Calculated properties

r2SCAN shifted to the HSE06 gap run on triclinic NaBaP₃O₉·3H₂O (space group P1̄, triclinic) finished: refractive index at 589 nm (at 40° from b) = 1.52, refractive index at 589 nm (at 17° from c) = 1.53, refractive index at 589 nm (at 32° from a) = 1.56